First-principles data

* Hf2RuN3 [Immm], on the lattice of Hf2NbN3: rev-vdW-DF2 near-Fermi-level density of states (DOS, window half-width ≈ 0.2 eV) 0.267 states/eV per atom
* Ti2WAl5 intermetallic [Pmmm]: DFT-PBEsol near-Fermi-level density of states (DOS, window half-width ≈ 0.2 eV) 0.602 states/eV per atom, G_VRH 74.37 GPa, E_Hill 187.9 GPa, polycrystalline Poisson's ratio ν (Hill average) 0.264, longitudinal sound velocity v_l (polycrystalline) 6.430 km s⁻¹, aggregate shear-wave velocity V_S 3.643 km s⁻¹
* vanadium carbide [Cmcm], keeping the VB lattice: DFT (LDA) near-Fermi-level density of states (DOS, window half-width ≈ 0.2 eV) 0.762 states/eV per atom, average band velocity magnitude at E_F 3.710 10⁵ m/s
* YCoAl5 intermetallic [P4/mmm], ε = +3% along [100], all other strain components zero: r²SCAN+rVV10 near-Fermi-level density of states (DOS, window half-width ≈ 0.2 eV) 0.264 states/eV per atom, elastic strain energy 9.676 meV atom⁻¹, uniaxial tensile stress (negative in compression) 6.013 GPa